Computed values

Calculations on trigonal Mo₂Li₂RbCsO₈ [P3, no. 143] with r²SCAN (remark: doubtful) yield a conduction-band effective mass of 5.45 m_e.

With vdW-DF2, we obtain for monoclinic GaAlS₃ [Cc, no. 9] a conduction-band effective mass of 0.33 m_e.

With GGA-PBEsol, we obtain for monoclinic Al₂Li₂SeTe₃ [C2, no. 5] a conduction-band effective mass of 0.36 m_e.

Calculations on a sheet of monoclinic Al₂Se₅ [C2/m, no. 12] (2-layer) with r²SCAN+D3(BJ) yield a conduction-band effective mass of 0.29 m_e.

Calculations on monoclinic NbMnCd₂O₆ [C2, no. 5] with GGA-PBEsol (remark: not the ground state) yield a conduction-band effective mass of 0.64 m_e.

With GGA-PBEsol, we obtain for orthorhombic Al₄ScAs₃Se₃ [Pmm2, no. 25] (remark: doubtful) a conduction-band effective mass of 0.59 m_e.

With GGA-PBEsol, we obtain for orthorhombic Al₂GaB₂N₅ [Imm2, no. 44] a conduction-band effective mass of 0.42 m_e.

Calculations on Ba2CdZnO2S2 [P3m1] with GGA-PBEsol yield a conduction-band effective mass of 0.25 m_e.